With Boltzmann equation in r²SCAN, we obtain for Mg$_4$B$_6$O$_{13}$ (I$\bar{4}$3m) (temperature: 300) an average phonon broadening relative to mode frequency at 300 K from the BTE with the r2SCAN functional of 0.72 %.

Calculations on Tl$_2$GaAlTe$_4$ (I$\bar{4}$2m) (temperature: 300) with Boltzmann equation in r²SCAN+rVV10 yield an average phonon broadening relative to mode frequency at 300 K from the BTE with the r2SCAN functional of 8.39 %.

Calculations on Cs2BaPbV2O8 (P21) (temperature: 300) with Boltzmann equation in r²SCAN yield an average phonon broadening relative to mode frequency at 300 K from the BTE with the r2SCAN functional of 12.96 %.

Calculations on K4Ag2InAlAs4 (C2/m) (temperature: 300) with Boltzmann equation in r²SCAN yield an average phonon broadening relative to mode frequency at 300 K from the BTE with the r2SCAN functional of 10.70 %.

Calculations on MnGeO$_4$ (Pmn2$_1$) with Boltzmann equation in r²SCAN yield an average phonon broadening relative to mode frequency at 300 K from the BTE with the r2SCAN functional of 0.78 %.

With Boltzmann equation in r²SCAN, we obtain for ZnGa$_4$ON$_4$ (Cmc2$_1$) (temperature: 300) an average phonon broadening relative to mode frequency at 300 K from the BTE with the r2SCAN functional of 0.44 % and a proportion of κ$_L$ due to wave-like phonon tunnelling at 300 K (Boltzmann equation, r2SCAN) of 0.56 %.

With Boltzmann equation in r²SCAN+rVV10, we obtain for Tl$_2$PdAs$_4$Se$_8$ (Cm) (temperature: 300) an average phonon broadening relative to mode frequency at 300 K from the BTE with the r2SCAN functional of 8.93 %.

With Boltzmann equation in r²SCAN, we obtain for YMnAsO$_6$ (P312) (temperature: 300) an average phonon broadening relative to mode frequency at 300 K from the BTE with the r2SCAN functional of 0.91 % and a proportion of κ$_L$ due to wave-like phonon tunnelling at 300 K (Boltzmann equation, r2SCAN) of 1.62 %.

With Boltzmann equation in r²SCAN, we obtain for GeRuO4 (Cmmm) (temperature: 300) an average phonon broadening relative to mode frequency at 300 K from the BTE with the r2SCAN functional of 0.84 % and a proportion of κ$_L$ due to wave-like phonon tunnelling at 300 K (Boltzmann equation, r2SCAN) of 0.51 %.

With Boltzmann equation in r²SCAN+rVV10, we obtain for KVO$_3$ (C2/c) (temperature: 300) an average phonon broadening relative to mode frequency at 300 K from the BTE with the r2SCAN functional of 22.35 %.

Calculations on Na$_2$S$_7$ (Pbcn) (temperature: 300) with Boltzmann equation in r²SCAN (remark: relaxed again to an a axis 7% shorter than its try's) yield an average phonon broadening relative to mode frequency at 300 K from the BTE with the r2SCAN functional of 10.12 %.

Calculations on Cs$_2$MgHg$_2$Te$_4$ (C2/c) (temperature: 300) with Boltzmann equation in r²SCAN+rVV10 yield an average phonon broadening relative to mode frequency at 300 K from the BTE with the r2SCAN functional of 30.99 %.

With Boltzmann equation in r²SCAN, we obtain for α-Zn3P2 (P42/nmc) (temperature: 300) an average phonon broadening relative to mode frequency at 300 K from the BTE with the r2SCAN functional of 9.95 %.

With Boltzmann equation in r²SCAN+rVV10, we obtain for Ba$_2$Sr$_4$Au$_3$Bi$_3$ (I4/mmm) (temperature: 300) an average phonon broadening relative to mode frequency at 300 K from the BTE with the r2SCAN functional of 11.38 %.

Calculations on KTlTe (Pnma) (temperature: 300) with Boltzmann equation in r²SCAN+rVV10 yield an average phonon broadening relative to mode frequency at 300 K from the BTE with the r2SCAN functional of 6.91 %.

With Boltzmann equation in r²SCAN, we obtain for ZrMoC2 (R3m) (temperature: 300) an average phonon broadening relative to mode frequency at 300 K from the BTE with the r2SCAN functional of 0.20 % and a proportion of κ$_L$ due to wave-like phonon tunnelling at 300 K (Boltzmann equation, r2SCAN) of 0.00 %.

With Boltzmann equation in r²SCAN, we obtain for Cs5KTi2O7 (Pc) an average phonon broadening relative to mode frequency at 300 K from the BTE with the r2SCAN functional of 17.75 %.

With Boltzmann equation in r²SCAN, we obtain for trigonal Mg$_3$Bi$_2$ an average phonon broadening relative to mode frequency at 300 K from the BTE with the r2SCAN functional of 9.79 %.

Calculations on Zn$_7$CoTe$_8$ (P$\bar{4}$m2) with Boltzmann equation in r²SCAN+rVV10 yield an average phonon broadening relative to mode frequency at 300 K from the BTE with the r2SCAN functional of 0.99 %.

With Boltzmann equation in r²SCAN+rVV10, we obtain for AuAlTe$_2$ (Ibam) (temperature: 300) an average phonon broadening relative to mode frequency at 300 K from the BTE with the r2SCAN functional of 10.01 %.

Calculations on AgTe$_7$ (C2) (temperature: 300) with Boltzmann equation in r²SCAN+rVV10 yield an average phonon broadening relative to mode frequency at 300 K from the BTE with the r2SCAN functional of 8.48 %.

With Boltzmann equation in r²SCAN, we obtain for LuAgMgTe3 (R3m) an average phonon broadening relative to mode frequency at 300 K from the BTE with the r2SCAN functional of 11.13 %.

With Boltzmann equation in r²SCAN, we obtain for Mg6PN3 (Ia-3) (temperature: 300) an average phonon broadening relative to mode frequency at 300 K from the BTE with the r2SCAN functional of 9.31 %.

With Boltzmann equation in r²SCAN, we obtain for AlMo(BO$_3$)$_2$ (R$\bar{3}$) (temperature: 300) an average phonon broadening relative to mode frequency at 300 K from the BTE with the r2SCAN functional of 0.61 % and a proportion of κ$_L$ due to wave-like phonon tunnelling at 300 K (Boltzmann equation, r2SCAN) of 0.90 %.